Calculated properties

## Rb5NpO6 [C2/m]
r2SCAN meta-GGA results
modulus of rigidity (G): 17.8 GPa
Young's modulus: 45.8 GPa
negative ratio of transverse to axial strain: 0.29
crystallographic density D_x: 5.14 g/cc
hydrostatic bulk modulus: 35.2 GPa
universal elastic anisotropy (A_U): 1.2